DFT results

When a neutral S vacancy (site 2 of 4) in PbSn3S4 [Pm] (32-atom cell) is calculated with r2SCAN0, the theoretical largest gap near E_F is 1.700 eV and the theoretical energy gap between occupied and unoccupied states is 1.700 eV.

We ran LDA on Zn replacing Al (site 5 of 7) in Al7As6Sb [Cm] (1 in 21) and found that its theoretical largest gap near E_F is 0.936 eV and its theoretical energy gap between occupied and unoccupied states is 0.000 eV.